Computed values

With DFT-PBEsol, we obtain for LiNbO3-type ZnGeO$_{3}$ (R3c) a V/N of 10 Å³/atom.
Calculations on Y2ScInN4 (Pmmm) with DFT (LDA) yield a V/N of 13 Å³/atom.